Calculated properties

formula, space group, case, method, remark, result
BeCdMgS4Zn, I-4, -, DFT-r2SCAN, -, hole effective mass (harmonic mean over directions) 0.547 m₀
Ca6I6O2S, P-31m, -, r2SCAN+D3(BJ)-ATM, -, hole effective mass (harmonic mean over directions) 0.605 m₀
Pb4Se5TeZn2, P3m1, -, DFT-r2SCAN, -, hole effective mass (harmonic mean over directions) 0.714 m₀
C8H8I4, P2_1/c, +1% [010] uniaxial strain, r2SCAN+D3(BJ), -, hole effective mass (harmonic mean over directions) 1.287 m₀
sulfur, C2/c, -1.5% isotropic strain within the (100) plane, rev-vdW-DF2, -, hole effective mass (harmonic mean over directions) 2.051 m₀; E_strain 0.651 meV/atom; average in-plane stress (tensile positive) -0.232 GPa
CH3N3O2Se, P-1, keeping the CH3N3O2S lattice, r2SCAN+D3(BJ)-ATM, doubtful, hole effective mass (harmonic mean over directions) 3.595 m₀
Al2AuLiSe4, I-42m, -, DFT-PBEsol, doubtful, hole effective mass (harmonic mean over directions) 0.836 m₀
HgMgTe4Zn2, Amm2, -, LAK, -, hole effective mass (harmonic mean over directions) 0.191 m₀
tungsten ditelluride, P-6m2, -0.5% isotropic strain within the (0001) plane, r2SCAN+rVV10, doubtful, hole effective mass (harmonic mean over directions) 0.597 m₀
Al4InP2Sb3, Imm2, -, vdW-DF2, -, hole effective mass (harmonic mean over directions) 0.120 m₀
Bi2MgO4, C2/m, pressurized to 3 GPa, LAK, -, hole effective mass (harmonic mean over directions) 0.928 m₀
Ruddlesden-Popper barium orthostannate, -, -, DFT-r2SCAN, doubtful, hole effective mass (harmonic mean over directions) 1.849 m₀
CH3GeNO, Pnma, at 4 GPa, DFT (LDA), -, hole effective mass (harmonic mean over directions) 2.345 m₀
AlHO5S, C2/c, -, DFT-r2SCAN, -, hole effective mass (harmonic mean over directions) 2.444 m₀
Cd3Mg5S4Se4, P3m1, -, DFT-r2SCAN, -, hole effective mass (harmonic mean over directions) 0.497 m₀
potassium cyanide, R3m, -, DFT (LDA), -, hole effective mass (harmonic mean over directions) 2.950 m₀
Ba4O5Zn, I4, -, DFT-r2SCAN, -, hole effective mass (harmonic mean over directions) 1.565 m₀
p-chloranil (C6Cl4O2), -, -1.5% isotropic strain within the (001) plane, HSE06+D3, doubtful, hole effective mass (harmonic mean over directions) 2.768 m₀
Na4Li4HfTiO8, P-1, -, SCAN, doubtful, hole effective mass (harmonic mean over directions) 1.370 m₀
B4CCl6O, R3m, -, TASK, doubtful, hole effective mass (harmonic mean over directions) 6.817 m₀
LiNbRhTl, F-43m, -, DFT-PBEsol, -, hole effective mass (harmonic mean over directions) 0.303 m₀; Voigt–Reuss–Hill shear modulus 57.28 GPa; aggregate Young's modulus Y (VRH) 152.4 GPa; elastic constant C11 196.4 GPa; elastic constant C12 127.0 GPa
BiCsSSe, R3m, -1.6% isotropic strain within the (0001) plane, DFT-HSE06, doubtful, hole effective mass (harmonic mean over directions) 0.647 m₀
SrCaZr2O6, P4/mmm, -, DFT-r2SCAN, doubtful, hole effective mass (harmonic mean over directions) 1.282 m₀
Cu2O2Sr, I4_1/amd, -, HLE16, -, hole effective mass (harmonic mean over directions) 1.337 m₀
Si2H7NS, Cc, +0.75% biaxial strain in the (001) plane, DFT (LDA), doubtful, hole effective mass (harmonic mean over directions) 1.708 m₀
AgScSe4Zr, Imma, -, DFT-r2SCAN, -, hole effective mass (harmonic mean over directions) 0.311 m₀
Ba2O6SnTi, P4/mmm, -, GLLB-SC, doubtful, hole effective mass (harmonic mean over directions) 1.371 m₀
C30H12O4, P-1, pressurized to 2 GPa, r2SCAN+rVV10, -, hole effective mass (harmonic mean over directions) 1.374 m₀
AgSeTeY, R-3m, keeping the LaAgSeTe lattice, DFT-r2SCAN, -, hole effective mass (harmonic mean over directions) 0.800 m₀
MgZnSe2, P3m1, "+4.5% uniaxial strain along [0001], other dimensions held", DFT-r2SCAN, -, hole effective mass (harmonic mean over directions) 0.438 m₀; E_strain 14.82 meV/atom; uniaxial stress (tension positive) 4.321 GPa
MgSn2Br6, C2/m, -, GLLB-SC, -, hole effective mass (harmonic mean over directions) 1.267 m₀
RbAgSiF6, P312, -, DFT (LDA), doubtful, hole effective mass (harmonic mean over directions) 7.090 m₀